First-principles data

When a Ga atom (bonded to 4 O; 3.33 Å from the defect) at an O vacancy (charge +2; the missing O was bonded to 3 Ga; nearest metals Ga at 2.0 Å, Ga at 2.1 Å, Ga at 2.7 Å, Ga at 2.9 Å and Ga at 3.3 Å) in amorphous gallium-zinc oxide (5:1 Ga:Zn) is calculated with LAK on r²SCAN geometries (remark: such values missed their lab check; a learned potential made the glass; includes a lasting rearrangement of the glass), the ⁷¹Ga quadrupolar coupling constant C_Q is 16.7 MHz.